the junction between Ga0.1875Al0.8125As and AlP0.125As0.875 grown on GaAs(001) was studied in HSE06 + spin-orbit coupling, where its conduction band step from Ga0.1875Al0.8125As to AlP0.125As0.875 equals -0.157 eV, its valence band step from AlP0.125As0.875 to Ga0.1875Al0.8125As equals 0.164 eV, its calculated band gap Eg of Ga0.1875Al0.8125As equals 1.97 eV and its calculated band gap Eg of AlP0.125As0.875 equals 1.97 eV.
trigonal lanthanum oxide (0001) with a rhombohedral KTbS2 (0001) overlayer was studied in r²SCAN+rVV10 with HSE06 band edges (remark: 4f levels left out), where its valence band step from La2O3 to KTbS2 equals 3.25 eV and its conduction band step from La2O3 to KTbS2 equals 1.12 eV.
Within r2SCAN meta-GGA, a film of zirconium disilicide on zinc sulfide (001) is found to have an interfacial energy γ of -0.279 J m⁻².
Within r²SCAN+rVV10, P4132 Mo3Al2C(110) on Im-3m Ta(110) is found to have an ideal work of separation of 4.57 J m⁻², a smallest cross-interface atomic separation of 2.62 Å and a work function difference (Mo3Al2C minus Ta) of -0.779 eV.
Within r²SCAN+rVV10, tetragonal dihafnium silicide (101) on rhombohedral alumina (11-23), fit 2 is found to have a smallest cross-interface atomic separation of 2.04 Å and an interface dipole of 0.191 eV.
cubic scandium trialuminide (100) on tetragonal nickel fluoride (100) was studied in r²SCAN+rVV10 (remark: this method failed a lab check: work of separation), where its ideal work of separation equals 1.39 J m⁻².
Within r²SCAN+rVV10, loellingite iron diarsenide (010) on orthorhombic Y3GaO6 (110) is found to have an ideal work of separation of 1.01 J m⁻², a smallest cross-interface atomic separation of 2.03 Å and an interface dipole of 1.79 eV.
Within r²SCAN+rVV10, cubic hafnium nitride (100) on tetragonal K2HgO2 (001) (remark: this method failed a lab check: work of separation) is found to have an ideal work of separation of 2.04 J m⁻².